compound & case & theory & remark & result \\
\hline
decomposition of surface-bound RhCl(PF3)2 to surface-bound Rh(PF3)2 and chlorine adatom on Rh(100) & - & RPBE//rev-vdW-DF2 & a bond is so stretched that an adsorbate may be little more than its pieces; it probably has a faster way to split & activation barrier from the adsorbed reactant 0.21 eV \\
CH$_{3}$OH(a) → CH$_{3}$(a) + OH(a) on chlorine-precovered molybdenum (321) at 7.2 Cl nm⁻² & A = 1.11 nm² & RPBE//rev-vdW-DF2 & - & activation barrier from the adsorbed reactant 0.92 eV; reverse activation barrier from the separately adsorbed products 2.19 eV; energy of the transition state less that on the clean surface, both relative to the gas 0.51 eV \\
reaction O$_{2}$* → 2 O* on Ru(0001) precovered with 3.1 Me-amd per nm² & 1.59 nm² cell, Me-amd: N,N'-dimethylacetamidinate & optB88-vdW//rev-vdW-DF2 & the same calculation in rev-vdW-DF2 missed its lab check on clean surfaces' barriers & activation barrier from the adsorbed reactant 0.05 eV; reverse activation barrier from the separately adsorbed products 3.49 eV \\
reaction Ir(C2H4)2(acac)* → Ir(C2H4)(acac)* + C2H4* on Ir(211) precovered with 7.7 CO per nm² & 1.82 nm² cell, acac: acetylacetonate & r2SCAN+rVV10//rev-vdW-DF2 & the same calculation in rev-vdW-DF2 missed its lab check on clean surfaces' barriers; DFT didn't follow the whole path & activation barrier from the adsorbed reactant 1.19 eV; energy of the transition state relative to the gas-phase reactant -0.33 eV \\